Simulation summary

titanium nitride (Fm-3m, No. 225), ledge along [011] on the (100)-oriented surface, unreconstructed, one layer high, from the vicinal (5 -1 1) surface with terraces 7.4 Å wide, lowest-energy edge termination in PBEsol at midway chemical potentials, whose least coordinated atom is N with 3 neighbours, with 0.5 more N atoms per period than the crystal and its terraces would have | RPBE on rescaled PBEsol geometries (remark: such dipoles came out smaller than the few measured ones) | step dipole moment per period (positive if it lowers the work function) -0.646 D